Computed values

Compound & Space group & Case & Functional & Remark & Result \\
\hline
Hg$_{2}$AsI$_{2}$ & P$\bar{1}$ & on the lattice of Hg2SbI2 & r2SCAN+D3(BJ) & without LO-TO splitting & maximum zone-center phonon frequency (no LO-TO splitting) 241 cm-1 \\
MoSi2-type Ti$_{2}$Zn & I4/mmm & - & SCAN & - & V/N 15.9 Å³/atom \\
VCoSi & F$\bar{4}$3m & - & DD-RSH-CAM & - & calculated minimum direct band gap 1.607 eV \\
1T-TiS$_{2}$ & - & +1.12% shear strain between [11-20] and [1-100] & vdW-DF-cx & - & minimum optical phonon frequency ω$_{min}$ at the Γ point (imaginary modes negative) 155.6 cm-1 \\
In$_{4}$NAs$_{3}$ & R3m & -1.6% biaxial strain in the (0001) plane & optB88-vdW & - & DOS within ~0.2 eV of E$_{F}$ 0.120 states/eV per atom; ΔE vs. the undeformed cell 4.533 meV/atom; average in-plane normal stress (+ tensile, − compressive) -1.754 GPa \\
HfFeGa$_{5}$ & P4/mmm & - & r²SCAN & - & DOS within ~0.2 eV of E$_{F}$ 0.344 states/eV per atom \\
Cs2KNaOI2 & Immm & -2.4% biaxial strain in the (001) plane & r²SCAN & - & V/N 36.6 Å³/atom \\
Fe2SnPb & Imm2 & - & r²SCAN & - & DOS within ~0.4 eV of E$_{F}$ 0.532 states/eV per atom; degree of spin polarisation around E$_{F}$ -21.85 %; max. Γ phonon freq. (computed cell) 242.3 cm-1; max. atomic spin moment m$_{s}$ 2.748 μ_B; mixing enthalpy with respect to P6/mmm FeSn and P6/mmm FePb 9.030 meV/atom \\